First-principles data

Task: estimate the r²SCAN result for Ge8 Pb3 Sn1 [Cm] (remark: doubtful).
Answer: alloy formation enthalpy from the Imma parent compounds SnGe₂ and PbGe₂ 8.521 meV atom⁻¹